Calculated properties

Crystal  Space group  Case  Method  Remark  Result
Be2SnGeP4 (100)  I-4  5.3 Å thick  vdW-DF2  doubtful: the cells may differ in a second way, such as a distortion that only some of them made, so their differences needn't come from the stated change  ionisation energy 5.11 eV
NbW4Mo (11-20)  P3m1  9.0 Å thick  r²SCAN+SOC  -  WF 4.72 eV